At the r2SCAN molecular dynamics level, the recoil ejection of AlF from the surface of fluorinated α-Al2O3(0001), with 15.3 bridging F per nm², then modified (O replaced by 2 F: 0.7 per nm²) (13.75 eV recoil along the outward surface normal applied to AlF as a unit, bridging ligands included, 2 Al-O, 3 Al-F and 1 F-Al surface bonds, Al 3.50 Å beneath the topmost atom, 1.37 nm² supercell, T = 0 K, single MD trajectory, fragment taken as the kicked atoms with any ligands carried along, less any that detached) (remark: may be off, as the trajectory didn't conserve energy well) shows a force pulling the departing fragment back (at 7.26 fs) of 8.76 eV/Å, a force pulling the departing fragment back (at 15.51 fs) of 5.58 eV/Å, a force pulling the departing fragment back (at 25.51 fs) of 3.44 eV/Å, a force pulling the departing fragment back (at 38.58 fs) of 3.04 eV/Å, a force pulling the departing fragment back (at 52.34 fs) of 0.12 eV/Å and a force pulling the departing fragment back (at 67.35 fs) of -0.72 eV/Å. According to PBEsol on r2SCAN geometries, Al migration by the interstitial mechanism in Mo3Si (space group Pm-3n) (remark: not checked against measurements; a lower path may be missing) has a migration barrier (in all three dimensions) of 1.40 eV, a solution energy at the highest saddle (against bulk Al) of 7.44 eV and a migration barrier as a true interstitial, never resting on a host atom's site of 1.36 eV. According to rev-vdW-DF2//r2SCAN+rVV10, the etch step *Ru + *I → RuI(g) (the Ru is an adatom, and takes I from the terrace) on Ru(0001) with its terrace covered by 1.0 I per nm² (cell area 1.01 nm²) (remark: not checked against measurements; its electronic state is in doubt) has a reaction energy (to the adsorbed products, before desorption) of 0.42 eV. According to HSE06, N at an interstitial site paired with a S substitutional on C in 4H-SiC (space group P6_3mc) (at the h site of C, total magnetic moment 0 μ_B for q = +1 and 1 μ_B for q = 0, metastable configuration for q = 0) (remark: one charge is never the lowest (negative U); such barriers missed their lab check, and real ones can be far lower) has a classical capture barrier from the configuration-coordinate curves (hole capture at charge 0) of 2.25 eV. According to r2SCAN, a Zn atom (bonded to 4 O; 3.60 Å from the defect) at an O vacancy holding one H (charge +1; as H on metal; the missing O was bonded to 2 Ga and 1 Zn; nearest metals Zn at 1.9 Å, Ga at 2.0 Å, Ga at 3.1 Å, Zn at 3.3 Å and Zn at 3.5 Å) in amorphous gallium-zinc oxide (1:1 Ga:Zn) (remark: not checked against measurements; a learned potential made the glass; without the cell's charged background, about 0.2 eV higher per unit of positive charge; with the core hole its sign may differ) has an initial-state Zn 1s binding-energy shift (relative to its element's mean in the defect-free film) of 0.27 eV and an initial-state Zn 1s binding-energy shift (relative to the same atom without the defect) of 0.08 eV. At the r2SCAN level, an In atom (bonded to 6 O; 3.59 Å from the defect) at an O vacancy (charge +2; the missing O was bonded to 3 In; nearest metals In at 2.5 Å, In at 2.6 Å, In at 2.9 Å, Ga at 3.1 Å and In at 3.2 Å) in amorphous indium-gallium oxide (3:1 In:Ga) (remark: such values missed their lab check, which had only other elements; a learned potential made the glass; includes a lasting rearrangement of the glass) shows a quadrupole coupling C_Q of ¹¹⁵In of -138 MHz and a field-gradient asymmetry η of 0.27. According to r2SCAN+rVV10, the reaction In(CH3)2* → InCH3* + CH3* (decomposition of an adsorbed fragment; the group's CH3 moves to a surface In atom that is three or more bonds from its site, and its In atom bonds to a surface In atom that is bonded to its site) at two bonded surface atoms (In-CH3 and As-In(CH3)2) on otherwise adsorbate-free InAs(110) surface (surface supercell of 1.57 nm²) has a C-In distance at the transition state (a bond that the reaction forms) of 2.27 Å, a In-In distance at the transition state (a bond that the reaction forms) of 4.01 Å, a In-C distance at the transition state (a bond that the reaction breaks) of 2.77 Å and a lower bound on the transition state's imaginary frequency of 44 cm-1. According to PBEsol, the band of the bend of NH bonded to three Mo (2 modes per cell) at the reacting site after the step NH2* → NH* + H* (earlier: NH2 is adsorbed alone) on Mo(110) (clean) (simulation cell of 1.1 nm²) (remark: such values missed their lab check in r2SCAN+rVV10; the product may have lower forms) has a harmonic wavenumber (intensity-weighted mean) of 653 cm-1. At the PBEsol level, a kink in the B step (close-packed, with a triangular microfacet) on the (111) surface of Rh (space group Fm-3m) (averaged over rhodium atoms having 7 neighbors within a 3.20 Å radius, from high-index (17 19 9) without reconstruction, 12.0 Å between kinks, terraces of width 7.7 Å) shows an outward displacement from the bulk site (normal to the vicinal surface) of -0.13 Å, a mean change in its bond lengths from the bulk of -2.0 % and a centre of its occupied d states (relative to the Fermi level) of -2.36 eV. At the r2SCAN+rVV10 level, the reaction N-H* + Ni(iPr-amd)2 → N-Ni(iPr-amd)* + HiPr-amd (first ligand exchange; iPr-amd = N,N'-diisopropylacetamidinato) on β-Si3N4(0001) with 6.0 NH2 and 6.0 NH per nm² (1.50 nm² cell) (remark: not checked against measurements) shows an adsorption energy before reaction (negative if bound) of -1.07 eV, a reaction energy (from the separated reactants to the separated products) of 0.76 eV, a reaction energy (from the separated reactants to the separated products, at the best site found) of -0.17 eV, a reaction energy (from the separated reactants to the adsorbed products, before desorption) of -0.51 eV and a desorption energy of the gaseous product of 1.26 eV. At the HISS level, a vacancy of Be in wurtzite BeO (space group P63mc) (net spin 2 μB at charge 0 and 1 μB at charge -1) (remark: such values missed their lab check) shows a relaxation energy (charge 0, from the geometry of charge -1) of 1.33 eV, a Huang Rhys factor (charge 0, from the geometry of charge -1) of 13, an effective phonon energy (charge 0, along the 0/-1 configuration coordinate) of 91 meV, a relaxation energy (charge -1, from the geometry of charge 0) of 1.44 eV, a Huang Rhys factor (charge -1, from the geometry of charge 0) of 13 and an effective phonon energy (charge -1, along the 0/-1 configuration coordinate) of 103 meV. According to ωB97X-D3(BJ), gaseous LaCp2Br (name: bromobis(cyclopentadienyl)lanthanum) has a shortest La-C distance (center to ligand) of 2.765 Å, a longest La-C distance (center to ligand) of 2.783 Å, a La-Br distance of 2.796 Å, a smallest Br-La-Cp angle of 115 degrees, a largest Br-La-Cp angle of 116 degrees and a Cp-La-Cp angle of 129 degrees.